First-principles data

crystal & symmetry & case & theory & remark & defect formation energy [eV] \\
\hline
ScNb$_2$Rh$_9$ & P4/mmm, No. 123 & neutral Nb-on-Rh antisite (Nb$_\text{Rh}$) (site 4 of 4), supercell size: 48 atoms, reference: pure elements & HSE & doubtful: it includes the strain energy of another functional's geometry & 0.39 \\
Ti2Ru3RhAl2 & Pmm2 & neutral Rh vacancy, 32-atom cell, from the pure elements & rVV10 & doubtful: it includes the strain energy of another functional's geometry & 2.62 \\
Au$_8$Ag$_3$Ga$_2$ & Cmmm, No. 65 & neutral missing Ag atom (V$_\text{Ag}$) (12-fold site), supercell size: 26 atoms, reference: pure elements & r²SCAN & - & 0.53 \\
Si$_6$GeSn$_5$ & Cm, No. 8 & neutral missing Si atom (V$_\text{Si}$) (site 4 of 6), supercell size: 36 atoms, reference: pure elements & HSE & doubtful: it includes the strain energy of another functional's geometry & 1.10 \\
Ti2TaZn6 & P6/mmm & neutral Ta-on-Zn antisite, 27-atom cell, from the pure elements & HSE & doubtful: it includes the strain energy of another functional's geometry & 1.55 \\
CdZnS$_2$ & Pmm2, No. 25 & neutral O in an interstitial position (O$_\text{i}$), supercell size: 24 atoms, reference: pure elements & LDA & doubtful: it includes the strain energy of another functional's geometry & -0.42 \\
Mg$_2$CdHgTe$_4$ & I$\bar{4}$, No. 82 & neutral interstitial Mg (Mg$_\text{i}$), supercell size: 32 atoms, reference: pure elements & GGA-PBEsol & - & -0.43 \\
NbPt3 & I4/mmm & neutral Nb vacancy, 36-atom cell, Pt-rich & PET-OMat-S (machine-learned potential) & - & 0.50 \\
Ta$_2$Al & I4$_1$/amd, No. 141 & neutral N in an interstitial position (N$_\text{i}$), Al-rich limit, 24-atom supercell & HSE & doubtful: it includes the strain energy of another functional's geometry & -1.45 \\
HfZr$_3$CN$_3$ & P4mm, No. 99 & neutral Zr-on-Hf antisite (Zr$_\text{Hf}$), supercell size: 32 atoms, reference: pure elements & r²SCAN & - & -0.09 \\
KMgAgSe2 & Cmme & neutral Ag-on-Mg antisite, 30-atom cell, from the pure elements & GGA-PBEsol & - & 2.76 \\
Y$_2$NiAl$_8$ & P4/mmm, No. 123 & neutral Ni-on-Al antisite (Ni$_\text{Al}$) (site 3 of 3), supercell size: 33 atoms, reference: pure elements & r²SCAN+rVV10 & doubtful: it includes the strain energy of another functional's geometry & 0.49 \\
Y$_3$NiIn$_3$Si$_2$ & P31m, No. 157 & neutral Y-on-In antisite (Y$_\text{In}$), supercell size: 27 atoms, reference: pure elements & PET-OMAD-S (machine-learned potential) & - & 0.15 \\
Sc$_6$AsP$_2$Sb$_3$ & C2/m, No. 12 & neutral Sb-on-P antisite (Sb$_\text{P}$), supercell size: 36 atoms, reference: pure elements & BEEF-vdW & doubtful: it includes the strain energy of another functional's geometry & 1.47 \\
HfZr$_2$NbTe$_8$ & P$\bar{1}$, No. 2 & neutral missing Te atom (V$_\text{Te}$) (site 2 of 4), supercell size: 24 atoms, reference: pure elements & MS-PBEl & doubtful: it includes the strain energy of another functional's geometry & 2.26 \\
YGaAl$_2$ & P4/mmm, No. 123 & neutral missing Ga atom (V$_\text{Ga}$), supercell size: 32 atoms, reference: pure elements & PET-OMat-S (machine-learned potential) & - & 1.41 \\
SrScPO & Pmc2$_1$, No. 26 & neutral missing Sr atom (V$_\text{Sr}$), supercell size: 32 atoms, reference: pure elements & MACE-MPA-0 (machine-learned potential) & - & 3.77 \\
WMo$_3$N$_2$ & P$\bar{4}$m2, No. 115 & neutral missing W atom (V$_\text{W}$), supercell size: 24 atoms, reference: pure elements & r²SCAN+SOC & doubtful: it includes the strain energy of another functional's geometry & 0.69 \\
Ti2FeRh2CuAl2 & P-4m2 & neutral Fe-on-Cu antisite, 32-atom cell, from the pure elements & HSE & doubtful: it includes the strain energy of another functional's geometry & 0.15 \\
Pt$_3$Ni$_2$CuAl$_6$ & Cmmm, No. 65 & neutral missing Al atom (V$_\text{Al}$) (next to 6 Al, 4 Ni and 4 Pt), supercell size: 24 atoms, reference: pure elements & r²SCAN & - & 1.89 \\
Ta$_4$W$_3$Ru & Pmmm, No. 47 & neutral missing W atom (V$_\text{W}$) (site 2 of 2), supercell size: 32 atoms, reference: pure elements & SevenNet-l3i5 (machine-learned potential) & - & 2.17 \\
Ti$_{13}$Co$_2$ & P$\bar{1}$, No. 2 & neutral Ti-on-Co antisite (Ti$_\text{Co}$), Ti-rich limit, 30-atom supercell & BEEF-vdW & doubtful: it includes the strain energy of another functional's geometry & 1.23 \\
Ca$_4$SnP & P4/mmm, No. 123 & neutral missing Sn atom (V$_\text{Sn}$), supercell size: 24 atoms, reference: pure elements & r²SCAN+SOC & doubtful: it includes the strain energy of another functional's geometry & 3.59 \\
Mo2NiAl9 & P1 & neutral Al vacancy (site 4 of 5), 36-atom cell, from the pure elements & MS-B86bl & doubtful: it includes the strain energy of another functional's geometry & 1.80 \\
Mg$_5$ZnO$_6$ & P$\bar{3}$m1, No. 164 & neutral missing O atom (V$_\text{O}$) (site 1 of 3), supercell size: 48 atoms, reference: pure elements & SevenNet-l3i5 (machine-learned potential) & - & 6.99 \\
Sc$_2$Pt$_3$CuSi$_4$ & P$\bar{4}$m2, No. 115 & neutral Pt-on-Sc antisite (Pt$_\text{Sc}$), supercell size: 40 atoms, reference: pure elements & r²SCAN+D3(BJ) & doubtful: it includes the strain energy of another functional's geometry & 2.77 \\
Pb$_2$CdSe$_2$Te & Immm, No. 71 & neutral missing Te atom (V$_\text{Te}$), supercell size: 30 atoms, reference: pure elements & HSE & doubtful: it includes the strain energy of another functional's geometry & 2.21 \\
VNi$_2$Al & P4/mmm, No. 123 & neutral Al-on-Ni antisite (Al$_\text{Ni}$), supercell size: 32 atoms, reference: pure elements & HSE & doubtful: it includes the strain energy of another functional's geometry & 0.62 \\
CsCuCdSe$_2$ & C2/m, No. 12 & neutral missing Cd atom (V$_\text{Cd}$), supercell size: 30 atoms, reference: pure elements & r²SCAN+D4 & doubtful: it includes the strain energy of another functional's geometry & 2.15 \\
VHfTaC$_3$ & P3m1, No. 156 & neutral Ta-on-vanadium antisite (Ta$_\text{V}$) (site 2 of 2), supercell size: 48 atoms, reference: pure elements & TM & doubtful: it includes the strain energy of another functional's geometry & -0.63 \\
ZnInNO & Pmc2$_1$, No. 26 & neutral missing O atom (V$_\text{O}$), supercell size: 32 atoms, reference: pure elements & r²SCAN & - & 3.86 \\
NiCu$_7$ & P2/m, No. 10 & neutral missing Ni atom (V$_\text{Ni}$), Ni-rich limit, 32-atom supercell & GGA-PBEsol & - & 1.44 \\